P-substituted 4H-SiC (P63mc, dopant concentration 7.6×10²⁰ cm⁻³, 1.56% of C positions), uncharged dopants in a regular array, each on a hexagonal site next to 4 silicon atoms, r2SCAN lattice as before doping, 3m symmetry at the dopant, SOC ignored by TASK on r2SCAN geometries (remark: not checked against measurements; another form is close in energy, and other methods may prefer it) → number of free electrons donated by each dopant atom 1
F-43m 3C-SiC with P impurities filling 6.25% of the Si sites (N_P = 3.0×10²¹ cm⁻³), periodically repeated neutral dopants, lattice constants fixed at the undoped r2SCAN values, no SOC by TASK on r2SCAN geometries (remark: not checked against measurements) → number of free electrons donated by each dopant atom 1
Si (Fd-3m) with As on 1.56% of the Si sites (7.7×10²⁰ cm⁻³), periodic array of neutral dopants, at the undoped r2SCAN lattice, no spin-orbit coupling by LAK on r2SCAN geometries (remark: not checked against measurements) → number of free electrons donated by each dopant atom 1
β-Ga2O3 (C2/m) with substitutional Cl_O at a concentration of 1.6×10²¹ cm⁻³ (2.78% of O sites), neutral dopant in a periodic supercell, site coordinated by 3 Ga (1 tetrahedral), undoped r2SCAN lattice parameters, Cs site symmetry, without SOC by LAK on r2SCAN geometries (remark: not checked against measurements) → number of free electrons donated by each dopant atom 1
β-Ga2O3 (C2/m) with substitutional Hf_Ga at a concentration of 1.6×10²¹ cm⁻³ (4.17% of Ga sites), neutral dopants periodically arranged on Cs sites with 6-fold oxygen coordination, undoped lattice constants from r2SCAN, SOC omitted by HSE06 on r2SCAN geometries (remark: not checked against measurements) → number of free electrons donated by each dopant atom 1, computed bandgap of the undoped material 4.149 eV
Sb-substituted 4H-SiC (P63mc, 2.78% of Si atoms replaced, dopant density 1.3×10²¹ cm⁻³), periodic neutral impurity centers of 3m symmetry, pseudo-cubic site with a first shell of 4 C, pristine r2SCAN lattice vectors, non-SOC calculation by LAK on r2SCAN geometries (remark: not checked against measurements; another form is close in energy, and other methods may prefer it) → number of free electrons donated by each dopant atom 1
heavily doped InGaZnO4 (R3m) in which 3.1×10²¹ tantalum atoms per cm³ replace 25% of the gallium atoms, crystalline, separate Ga and Zn layers, periodic dopants (q = 0), undoped r2SCAN cell, w/o SOC by HSE06 on r2SCAN geometries (remark: not checked against measurements; one dopant per cell can't show mixed charge states; dopant states pin the Fermi level, so the carrier count is an estimate) → number of free electrons donated by each dopant atom 1.46
Sb-doped 3C-SiC (F-43m, 4.5×10²⁰ cm⁻³, 0.926% of C sites substituted), periodically repeated neutral dopants, lattice constants fixed at the undoped r2SCAN values, no SOC by LAK on r2SCAN geometries (remark: not checked against measurements) → number of free electrons donated by each dopant atom 1
hexagonal ZnO (P63mc) in which Ge substitutes for 1.39% of the Zn (dopant concentration 5.9×10²⁰ cm⁻³), periodically repeated neutral dopants, lattice constants fixed at the undoped r2SCAN values, no SOC by TASK on r2SCAN geometries (remark: not checked against measurements) → number of free electrons donated by each dopant atom 2
SiGe (F-43m) with P on 6.25% of the Ge sites (1.5×10²¹ cm⁻³), ordered alloy, periodic array of neutral dopants, at the undoped r2SCAN lattice, no spin-orbit coupling by TASK on r2SCAN geometries (remark: not checked against measurements) → number of free electrons donated by each dopant atom 1
P42/mnm phase of SnO2 containing 1.7×10²¹ arsenic atoms per cm³ in place of 6.25% of its tin atoms, periodically repeated neutral dopants, lattice constants fixed at the undoped r2SCAN values, no SOC by LAK on r2SCAN geometries (remark: not checked against measurements) → number of free electrons donated by each dopant atom 1
GaAs (F-43m) with Si on 3.7% of the Ga sites (8.1×10²⁰ cm⁻³), periodic array of neutral dopants, at the undoped r2SCAN lattice, no spin-orbit coupling by LAK on r2SCAN geometries (remark: not checked against measurements) → number of free electrons donated by each dopant atom 1
InAs (F-43m) at 6.25% S occupancy of the As site (1.1×10²¹ S atoms per cm³), periodically arranged neutral impurities, cell dimensions from r2SCAN+rVV10 for the undoped crystal, no spin-orbit interaction by LAK on r2SCAN geometries (remark: not checked against measurements) → number of free electrons donated by each dopant atom 1
Fd-3m germanium host with tellurium impurities at 3.12% occupancy of the Ge site (1.4×10²¹ cm⁻³), neutral dopants arranged periodically, fixed undoped r2SCAN cell, without spin-orbit interaction, Ec evaluated at L by LAK on r2SCAN geometries (remark: not checked against measurements) → number of free electrons donated by each dopant atom 2
Ta-doped In2O3 (Ia-3, 9.5×10²⁰ cm⁻³, 3.12% of In sites substituted), periodically repeated neutral dopants, site with 6 O neighbors and point symmetry 2, r2SCAN lattice constants of the pristine host, no SOC by HSE06 on r2SCAN geometries (remark: not checked against measurements; another form is close in energy, and other methods may prefer it) → number of free electrons donated by each dopant atom 2
P-doped 3C-SiC (F-43m, 4.5×10²⁰ cm⁻³, 0.926% of C sites substituted), periodically repeated neutral dopants, lattice constants fixed at the undoped r2SCAN values, no SOC by TASK on r2SCAN geometries (remark: not checked against measurements) → number of free electrons donated by each dopant atom 1
2H-WS2 (space group P63/mmc) doped with 2.3×10²¹ cm⁻³ bromine occupying 6.25% of the sulfur sites, layered bulk crystal, periodic neutral dopants, pristine r2SCAN+rVV10 cell, no SOC by HSE06 on r2SCAN+rVV10 geometries (remark: not checked against measurements; one dopant per cell can't show mixed charge states) → number of free electrons donated by each dopant atom 1
Si3Ge:P (space group P-4m2, 12.5% of Ge sites, [P] = 1.5×10²¹ cm⁻³), neutral dopants arranged periodically in an ordered alloy, fixed undoped r2SCAN cell, without spin-orbit interaction by HSE06 on r2SCAN geometries (remark: not checked against measurements) → number of free electrons donated by each dopant atom 1, computed bandgap of the undoped material 0.905 eV
heavily doped InGaZnO4 (R3m) in which 1.4×10²¹ zirconium atoms per cm³ replace 11.1% of the gallium atoms, crystalline, separate Ga and Zn layers, periodic dopants (q = 0), undoped r2SCAN cell, w/o SOC by r²SCAN (remark: not checked against measurements) → number of free electrons donated by each dopant atom 1
Se-substituted InAs (F-43m, 3.7% Se occupancy on the As site, 6.6×10²⁰ cm⁻³), periodically arranged neutral impurities, cell dimensions from r2SCAN+rVV10 for the undoped crystal, no spin-orbit interaction by r²SCAN (remark: not checked against measurements) → number of free electrons donated by each dopant atom 1
F-43m 3C-SiC with Bi impurities filling 3.12% of the Si sites (N_Bi = 1.5×10²¹ cm⁻³), periodically repeated neutral dopants, lattice constants fixed at the undoped r2SCAN values, no SOC by LAK on r2SCAN geometries (remark: not checked against measurements) → number of free electrons donated by each dopant atom 1
hydrogen-doped β-Ga2O3 (C2/m) at a doping level of 6.3×10²⁰ cm⁻³ (1.11% of the oxygen sites), neutral dopant in a periodic supercell, site coordinated by 3 Ga (1 tetrahedral), undoped r2SCAN lattice parameters, Cs site symmetry, without SOC by r²SCAN (remark: not checked against measurements; another form is close in energy, and other methods may prefer it) → number of free electrons donated by each dopant atom 1
GaN (P63mc) with Te on 2.78% of the N sites (1.2×10²¹ cm⁻³), periodic array of neutral dopants, at the undoped r2SCAN lattice, no spin-orbit coupling by HSE06 on r2SCAN geometries (remark: not checked against measurements) → number of free electrons donated by each dopant atom 1, computed bandgap of the undoped material 3.199 eV
ZnO (hexagonal, P63mc) with 2.78% Ge occupancy on the Zn site (1.2×10²¹ cm⁻³), periodically repeated neutral dopants, lattice constants fixed at the undoped r2SCAN values, no SOC by HSE06 on r2SCAN geometries (remark: not checked against measurements) → number of free electrons donated by each dopant atom 2, computed bandgap of the undoped material 2.514 eV